DFT results

DFT (r2SCAN) run on GaPd₂Ba₂ [Fdd2] finished: width of hyperbolic range = 0.00 eV, mean interband ε2 from 800 to 2500 nm = 32
DFT (r2SCAN) run on Sr2Ag5Zn12 [R-3m] finished: width of hyperbolic range = 0.00 eV, mean interband ε2 from 800 to 2500 nm = 63
r²SCAN+rVV10 run on NiSr₂Ba [Cmcm] finished: width of hyperbolic range = 0.00 eV, mean interband ε2 from 800 to 2500 nm = 29
DFT (r2SCAN) run on PtYCa₂Ba [P4/mmm] finished: width of hyperbolic range = 0.00 eV, mean interband ε2 from 800 to 2500 nm = 27
DFT (r2SCAN) run on ScZr2Zn6 [P6/mmm] finished: width of hyperbolic range = 0.00 eV, mean interband ε2 from 800 to 2500 nm = 26
DFT (r2SCAN) run on ZnCuZr [Immm] finished: width of hyperbolic range = 0.00 eV, mean interband ε2 from 800 to 2500 nm = 36
r²SCAN+rVV10 run on BiPtCa₂ [P4/mmm] finished: width of hyperbolic range = 0.87 eV, mean interband ε2 from 800 to 2500 nm = 14
DFT (r2SCAN) run on AlZn₆AuBa₂ [C2/m] finished: width of hyperbolic range = 0.00 eV, mean interband ε2 from 800 to 2500 nm = 44